Sb$_{2}$SSe$_{2}$ [C2/m] was studied in rVV10, where its bulk elastic modulus equals 40 GPa.

Within GGA-PBEsol, Sc$_{2}$BiSe [C2/m] is found to have a bulk elastic modulus of 76 GPa.

Within GGA-PBEsol, Sc$_{4}$Ni$_{5}$Zn [P4/mmm] is found to have a bulk elastic modulus of 125 GPa.

CaMgSn$_{2}$O$_{6}$ [R3] was studied in rigid-ion Morse (force field), where its bulk elastic modulus equals 138 GPa.

MgYNiCu [F$\bar{4}$3m] was studied in GGA-PBEsol, where its bulk elastic modulus equals 85 GPa.

Within GGA-PBEsol, AuCuNi$_{3}$Sn$_{2}$ [Cm] is found to have a bulk elastic modulus of 129 GPa.

SrMg$_{2}$AsP [Cmmm] was studied in GGA-PBEsol, where its bulk elastic modulus equals 47 GPa.

Pd$_{2}$AuZn [P4/mmm] was studied in r²SCAN, where its bulk elastic modulus equals 162 GPa.

strontium carbonate [Ama2] was studied in MACE-MPA-0 (machine-learned potential), where its bulk elastic modulus equals 49 GPa. Experimentally, SrCO3 (strontianite, Pnma) has a bulk modulus of 58 GPa (diamond-anvil direct volume measurement).

Within GGA-PBEsol, Mg$_{4}$CuGa [C2/c] is found to have a bulk elastic modulus of 49 GPa.

Within GGA-PBEsol, YInIr$_{2}$O$_{7}$ [Imma] is found to have a bulk elastic modulus of 212 GPa.

Sc$_{6}$HfZr [Pmm2] was studied in MACE-MPA-0 (machine-learned potential), where its bulk elastic modulus equals 56 GPa.